Task: estimate the r²SCAN result for TaN (P6$_{3}$/mmc) (-3% biaxial strain in the (0001) plane).
Answer: softest optical mode frequency at q = 0 (negative if unstable) 151.6 1/cm

Q: What does PBEsol give for GaAlP2 (R3m) (-3.6% biaxial strain in the (0001) plane)?
A: The softest optical mode frequency at q = 0 (negative if unstable) is 65.14 1/cm, the average electronic part of the relative permittivity is 9.347, the directionally averaged long-wavelength refractive index is 3.057 and the birefringence Δn (n$_{e}$ − n$_{o}$) is 0.067.

Task: estimate the PBEsol result for MgZn$_{2}$Te$_{3}$ (Cm) (+2% uniaxial strain along [100]).
Answer: softest optical mode frequency at q = 0 (negative if unstable) 37.39 1/cm

Task: estimate the WC result for orthorhombic InS.
Answer: softest optical mode frequency at q = 0 (negative if unstable) 37.64 1/cm

Q: What does PET-OMAD-S (machine-learned potential) give for SbAlP2 (R3m)?
A: The softest optical mode frequency at q = 0 (negative if unstable) is 65.60 1/cm.

Task: estimate the PET-MAD-S 1.6 (machine-learned potential) result for fluorite-type NiSi$_{2}$ (+1.5% biaxial strain in the (001) plane).
Answer: softest optical mode frequency at q = 0 (negative if unstable) 304.7 1/cm

Task: estimate the PBE+D3(BJ) result for WSSe (P$\bar{6}$m2).
Answer: softest optical mode frequency at q = 0 (negative if unstable) 28.83 1/cm

Task: estimate the PBE result for AlBN$_{2}$ (P3m1).
Answer: softest optical mode frequency at q = 0 (negative if unstable) 304.7 1/cm and average electronic part of the relative permittivity 4.904

Q: What does LDA give for a 2D form of HfSe$_{2}$ (+1.6% uniaxial strain in its plane, at right angles to a shortest lattice vector)?
A: The softest optical mode frequency at q = 0 (negative if unstable) is 95.13 1/cm.

Q: What does LAK give for AlB2-type TaB$_{2}$ (+1.5% biaxial strain in the (0001) plane)?
A: The softest optical mode frequency at q = 0 (negative if unstable) is 383.0 1/cm.

Q: What does SevenNet-0 (machine-learned potential) give for Ba$_{2}$ZrRuO$_{6}$ (Fm$\bar{3}$m)?
A: The softest optical mode frequency at q = 0 (negative if unstable) is 99.02 1/cm.

Task: estimate the PET-OMat-S+D3(BJ) (machine-learned potential) result for SrMgSe$_{2}$ (R$\bar{3}$m) (+1.5% biaxial strain in the (0001) plane).
Answer: softest optical mode frequency at q = 0 (negative if unstable) 120.0 1/cm

Q: What does LDA give for AgGaO$_{2}$ (P3m1)?
A: The softest optical mode frequency at q = 0 (negative if unstable) is 16.88 1/cm.

Task: estimate the PBE result for ordered In$_{0.5}$Al$_{0.5}$P$_{0.5}$Sb$_{0.5}$ (Pmm2) (+2% biaxial strain in the (001) plane).
Answer: softest optical mode frequency at q = 0 (negative if unstable) 66.60 1/cm

Task: estimate the PET-OMAD-S (machine-learned potential) result for RhIrO$_{4}$ (Cmmm) (at 16 GPa).
Answer: softest optical mode frequency at q = 0 (negative if unstable) 96.03 1/cm

Q: What does PET-OMAD-S (machine-learned potential) give for WC-type MoP (-3% biaxial strain in the (10-10) plane)?
A: The softest optical mode frequency at q = 0 (negative if unstable) is 422.6 1/cm.

Q: What does PW91 give for a 2D form of SnSe (on the lattice of GeSe)?
A: The softest optical mode frequency at q = 0 (negative if unstable) is -48.32 1/cm.

Q: What does SevenNet-l3i5 (machine-learned potential) give for Fe$_{2}$MnNi (P2/m)?
A: The softest optical mode frequency at q = 0 (negative if unstable) is 109.5 1/cm.

Q: What does SevenNet-0 (machine-learned potential) give for alpha-cristobalite SiO$_{2}$ (P4$_{1}$2$_{1}$2)?
A: The softest optical mode frequency at q = 0 (negative if unstable) is 31.02 1/cm.

Q: What does PET-OMat-S (machine-learned potential) give for VGeSi (I4mm)?
A: The softest optical mode frequency at q = 0 (negative if unstable) is 200.8 1/cm.

Task: estimate the PBE result for CrBrCl (P4/nmm).
Answer: softest optical mode frequency at q = 0 (negative if unstable) -152.8 1/cm

Task: estimate the rev-vdW-DF2 result for BP (P$\bar{6}$m2).
Answer: softest optical mode frequency at q = 0 (negative if unstable) 42.74 1/cm

Task: estimate the MACE-MPA-0 (machine-learned potential) result for SiGe (Pm) (-3% uniaxial strain along [001], other dimensions held).
Answer: softest optical mode frequency at q = 0 (negative if unstable) 75.24 1/cm

Task: estimate the optB88-vdW result for alpha-SnO (P4/nmm) (+1.2% biaxial strain in the (001) plane).
Answer: softest optical mode frequency at q = 0 (negative if unstable) 109.6 1/cm